We ran PET-OMAD-S (machine-learned potential) on YSc2Rh3 [P4/mmm] (remark: without LO-TO splitting) and found that its highest-frequency Γ mode without LO–TO splitting is 286 cm-1.
We ran r²SCAN on Y2Co2In [Immm] (remark: without LO-TO splitting) and found that its highest-frequency Γ mode without LO–TO splitting is 274 cm-1.